| crystal | space group | theory | volume per atom [Å³/atom] |
|---|---|---|---|
| Hf<sub>3</sub>Si<sub>3</sub>N<sub>8</sub> | R3 | PET-OMat-S+D3(BJ) (machine-learned potential) | 12 |